{"formula": "Ag2O (silver oxide)", "case": "(111)-oriented slab, around 8 angstroms thick, outermost oxygen swapped out for sulfur", "xc": "optB86b-vdW", "E_vac − E_CBM [eV]": 4.45}
{"formula": "trigonal intermetallic Be2GaTi3", "sg": "#164", "xc": "DFT-PBEsol", "enthalpy of formation [eV/atom]": -0.22}
{"formula": "ThNiIn", "sg": "P-62m", "xc": "r2SCAN+SOC", "DOS near EF (about ±0.2 eV) [states/eV per atom]": 0.513}
{"formula": "tetragonal MgSn3O4 (magnesium tin oxide)", "sg": "#107", "case": "2D sheet, 2 layers thick", "xc": "vdW-DF-C09", "cleavage energy Ecl [J/m2]": 0.55}